Calculated properties

ordered CdSe$_{0.25}$Te$_{0.75}$ (P3m1, no. 156), (0001) biaxial strain, ε$_{∥}$ = +2%, ε$_{⊥}$ = 0; bond-order (force field); lowest optical phonon at the zone centre (negative if imaginary) 34.43 cm⁻¹
ZnTiO3 (Pna21), +1.5% biaxial strain in the (001) plane; DFT (PBE); lowest optical phonon at the zone centre (negative if imaginary) 67.64 cm⁻¹
chromium(II) hydride (CrH$_{2}$) (Fm-3m, no. 225); SevenNet-l3i5 (machine-learned potential) (remark: not the ground state); lowest optical phonon at the zone centre (negative if imaginary) 690.0 cm⁻¹
Ti3SnS8 (P-4m2); PET-OMat-S (machine-learned potential); lowest optical phonon at the zone centre (negative if imaginary) -103.9 cm⁻¹
NbCuCo2 (P4/mmm); SevenNet-0 (machine-learned potential) (remark: doubtful: it relaxed to a cell whose proportions differ from the given one's by over 8%); lowest optical phonon at the zone centre (negative if imaginary) 88.50 cm⁻¹
MgBeSe$_{2}$ (P6$_{3}$mc, no. 186); DFT (PBE); lowest optical phonon at the zone centre (negative if imaginary) 40.25 cm⁻¹; mean electronic relative permittivity 5.401
In$_{4}$AsN$_{3}$ (P-43m, no. 215); DFT (PBE); lowest optical phonon at the zone centre (negative if imaginary) 82.12 cm⁻¹
WO3 (Pm-3m), -1% uniaxial strain along [001]; DFT (PBE); lowest optical phonon at the zone centre (negative if imaginary) -316.2 cm⁻¹
Si$_{2}$GeO$_{6}$ (C2, no. 5); MACE-MPA-0 (machine-learned potential); lowest optical phonon at the zone centre (negative if imaginary) 114.8 cm⁻¹
KScZr$_{2}$O$_{6}$ (Amm2, no. 38); SevenNet-0 (machine-learned potential); lowest optical phonon at the zone centre (negative if imaginary) -56.72 cm⁻¹
Ti$_{6}$AlN$_{7}$ (C2/m, no. 12); SevenNet-0 (machine-learned potential); lowest optical phonon at the zone centre (negative if imaginary) 166.6 cm⁻¹
hafnium germanate (HfGeO$_{4}$) (P-42$_{1}$m, no. 113), (001) biaxial strain, ε = -1.2%; DFT (PBEsol); lowest optical phonon at the zone centre (negative if imaginary) 76.79 cm⁻¹; mean electronic relative permittivity 4.705; long-wavelength refractive index (mean over directions) 2.169; birefringence (extraordinary less ordinary index) 0.119
NiAl$_{2}$ (I4/mmm, no. 139), (001) biaxial strain, ε = -1%; DFT (PBEsol); lowest optical phonon at the zone centre (negative if imaginary) 201.7 cm⁻¹
L12 TiPt3 (Pm-3m); DFT (r2SCAN); lowest optical phonon at the zone centre (negative if imaginary) 100.9 cm⁻¹
tungsten disulphide (WS$_{2}$) (P6$_{3}$/mmc, no. 194); PET-OMat-S+D3(BJ) (machine-learned potential); lowest optical phonon at the zone centre (negative if imaginary) 22.94 cm⁻¹
cubic SrTiO3 (Pm-3m), +1.6% biaxial strain in the (001) plane; DFT (PBE); lowest optical phonon at the zone centre (negative if imaginary) -207.9 cm⁻¹; mean electronic relative permittivity 6.386 [measured: unstrained SrTiO3 (Pm-3m): electronic permittivity 6.2 (square of refractive index)]
palladium diantimonide (PdSb$_{2}$) (Pa-3, no. 205); DFT (r2SCAN); lowest optical phonon at the zone centre (negative if imaginary) 66.73 cm⁻¹
ordered Sn$_{0.25}$Si$_{0.75}$ (P-4m2, no. 115); DFT (PBEsol); lowest optical phonon at the zone centre (negative if imaginary) 88.19 cm⁻¹
ordered Sn$_{0.25}$Si$_{0.75}$C (Amm2, no. 38); DFT (PBEsol); lowest optical phonon at the zone centre (negative if imaginary) 152.3 cm⁻¹
Pb$_{2}$AlNbO$_{6}$ (P4/mmm, no. 123); DFT (LDA); lowest optical phonon at the zone centre (negative if imaginary) -84.61 cm⁻¹
TiTaW6 (Pmmm); PET-MAD-S 1.6 (machine-learned potential); lowest optical phonon at the zone centre (negative if imaginary) 117.9 cm⁻¹
wurtzite indium(III) arsenide, (11-20) biaxial strain, ε = -2.4%; SevenNet-l3i5 (machine-learned potential); lowest optical phonon at the zone centre (negative if imaginary) 47.11 cm⁻¹
Sr$_{2}$TiNbO$_{6}$ (P4/mmm, no. 123); SevenNet-0 (machine-learned potential); lowest optical phonon at the zone centre (negative if imaginary) 77.77 cm⁻¹
κ-Co3AlC (Pm-3m); DFT (PBEsol); lowest optical phonon at the zone centre (negative if imaginary) 186.2 cm⁻¹
Sr$_{2}$CaMoO$_{6}$ (Fm-3m, no. 225), at 1.5 GPa; DFT (PBE); lowest optical phonon at the zone centre (negative if imaginary) -182.2 cm⁻¹
1T-SnSe2 (P-3m1), -1.2% biaxial strain in the (0001) plane; PBE+D3(BJ); lowest optical phonon at the zone centre (negative if imaginary) 123.0 cm⁻¹
ordered PdGe$_{0.25}$Si$_{0.75}$ (Pmc2$_{1}$, no. 26); SevenNet-0 (machine-learned potential) (remark: doubtful: it relaxed to a cell whose proportions differ from the given one's by over 8%); lowest optical phonon at the zone centre (negative if imaginary) 43.38 cm⁻¹
ordered NaAlS$_{0.5}$Se$_{1.5}$ (P3m1, no. 156); PET-OMAD-S+D3(BJ) (machine-learned potential); lowest optical phonon at the zone centre (negative if imaginary) -63.51 cm⁻¹
ordered GaTe$_{0.5}$Se$_{0.5}$ (P3m1, no. 156); PBEsol+D3; lowest optical phonon at the zone centre (negative if imaginary) 20.64 cm⁻¹
ordered Mg$_{0.25}$Zn$_{0.75}$O (I-42m, no. 121); PET-OMat-S+D3(BJ) (machine-learned potential); lowest optical phonon at the zone centre (negative if imaginary) 134.3 cm⁻¹
BaCd2P2 (P-3m1), -0.8% biaxial strain in the (0001) plane; DFT (PBE); lowest optical phonon at the zone centre (negative if imaginary) 67.87 cm⁻¹
NbSnS$_{4}$, isolated sheet; DFT (PBEsol); lowest optical phonon at the zone centre (negative if imaginary) -35.35 cm⁻¹